Simulation summary

| Formula | Space group | Case | Theory | one-dimensional root-mean-square displacement of sodium at 298 K from dispersion-corrected r2SCAN [angstrom] |
|---|---|---|---|---|
| NaAuSe | Pnma | element: Na | r2SCAN+rVV10, harmonic | 0.214 |